Simulation summary

When Rb3CeF6 (#225) is calculated with r2SCAN+U, the dE_g/dP is -7.0 meV/GPa, the calculated dE_g/d ln V is 0.20 eV, the calculated dE_g^dir/d ln V is 0.19 eV, the slope of ln(magnetic moment) vs. ln(volume) is 0.00 and the bulk modulus −V(∂P/∂V) is 29.4 GPa.

We ran r2SCAN+U on CaVMoO6 (#9) and found that its dE_g/dP is -10.9 meV/GPa, its calculated dE_g/d ln V is 1.06 eV, its calculated dE_g^dir/d ln V is 0.76 eV, its slope of ln(magnetic moment) vs. ln(volume) is 0.19 and its bulk modulus −V(∂P/∂V) is 97.1 GPa.

When BaSeF6 (#166) is calculated with r2SCAN, the dE_g/dP is -6.5 meV/GPa, the calculated dE_g/d ln V is 0.29 eV, the calculated dE_g^dir/d ln V is 0.16 eV and the bulk modulus −V(∂P/∂V) is 44.6 GPa.

When KMnP (#129) is calculated with r2SCAN, the dE_g/dP is -47.2 meV/GPa, the calculated dE_g/d ln V is 1.40 eV, the slope of ln(magnetic moment) vs. ln(volume) is 0.20 and the bulk modulus −V(∂P/∂V) is 29.7 GPa.

We ran r2SCAN on NaIO2F2 (Cmcm) and found that its dE_g/dP is -52.7 meV/GPa, its calculated dE_g/d ln V is 1.64 eV, its calculated dE_g^dir/d ln V is 0.98 eV and its bulk modulus −V(∂P/∂V) is 31.1 GPa.

We ran r2SCAN+U on AgCoTeO6 (#9) and found that its dE_g/dP is -8.3 meV/GPa, its calculated dE_g/d ln V is 0.85 eV, its calculated dE_g^dir/d ln V is 0.62 eV, its slope of ln(magnetic moment) vs. ln(volume) is 0.47 and its bulk modulus −V(∂P/∂V) is 103 GPa.

When Ca2RuSbO6 (P21/c) is calculated with r2SCAN, the dE_g/dP is -1.9 meV/GPa, the calculated dE_g/d ln V is 0.33 eV, the calculated dE_g^dir/d ln V is 0.28 eV, the slope of ln(magnetic moment) vs. ln(volume) is 0.37 and the bulk modulus −V(∂P/∂V) is 172 GPa.

When TeSe2O6 (#146) is calculated with r2SCAN+rVV10, the dE_g/dP is -84.8 meV/GPa, the calculated dE_g/d ln V is 2.28 eV, the calculated dE_g^dir/d ln V is 2.30 eV and the bulk modulus −V(∂P/∂V) is 26.9 GPa.

We ran r2SCAN+U on Ca2CrVO6 (#14) and found that its dE_g/dP is -10.1 meV/GPa, its calculated dE_g/d ln V is 1.93 eV, its calculated dE_g^dir/d ln V is 0.93 eV, its slope of ln(magnetic moment) vs. ln(volume) is 0.30 and its bulk modulus −V(∂P/∂V) is 192 GPa.

When CuZn(SeO3)2 (#14) is calculated with r2SCAN, the dE_g/dP is -64.5 meV/GPa, the calculated dE_g/d ln V is 4.10 eV, the calculated dE_g^dir/d ln V is 4.11 eV, the slope of ln(magnetic moment) vs. ln(volume) is 0.09 and the bulk modulus −V(∂P/∂V) is 63.6 GPa.

When Ca3Ce2ThN6 (C2/m) is calculated with r2SCAN, the dE_g/dP is 1.4 meV/GPa, the calculated dE_g/d ln V is -0.18 eV, the calculated dE_g^dir/d ln V is -1.02 eV and the bulk modulus −V(∂P/∂V) is 129 GPa.

When AgAuF7 (#62) is calculated with r2SCAN, the dE_g/dP is 21.3 meV/GPa, the calculated dE_g/d ln V is -0.57 eV, the calculated dE_g^dir/d ln V is -0.80 eV, the slope of ln(magnetic moment) vs. ln(volume) is -0.73 and the bulk modulus −V(∂P/∂V) is 26.9 GPa.